Calculated properties

At the PBEsol level, the (11-20) surface of Ta3W3Mo (R3m) (11.3 Å film) shows a surface energy of 3.13 J/m2.
At the MEAM (force field) level, a (311)-oriented face-centered cubic Pt surface (film thickness 4.7 Å) shows a surface energy of 2.06 J/m2. In the lab, Pt (Fm-3m) shows a mean surface energy of 2.28 J/m² (solid at melting point).
At the r²SCAN+D4 level, a neutral Ga vacancy in BaZnGa (Pnma) (24-atom cell, from the pure elements) shows a defect formation energy of 0.95 eV.
According to r2SCAN, the neutral I vacancy (VI) in a sheet of BaPbI (supercell size: 24 atoms) (remark: doubtful) has a net spin moment of the cell of 0.500 μB and a largest spin moment on one atom of 0.027 μB.
According to AM05, a Lu atom occupying an Au lattice site (LuAu) in L12 AuCu₃ (Pm-3m) (1 out of 8) has a density of states within about 0.4 eV of the Fermi level of 0.309 states/eV per atom.
At the r2SCAN level, Al₆P₂AsSb₃ (P3m1) shows a lattice constant a of 4.131 Å and a lattice constant c of 20.47 Å.
At the PBEsol level, a (10-10)-oriented Co₃Zn surface (R-3m) (film thickness 6.5 Å) shows a mean distance to the nearest neighbour of 2.392 Å, a distance between the film's outermost nuclei of 5.713 Å and a shortest distance between two atoms of 2.309 Å.
At the LDA level, Y₄Ni₃PdSi₂ (Cm) shows a density of states within about 0.4 eV of the Fermi level of 0.704 states/eV per atom.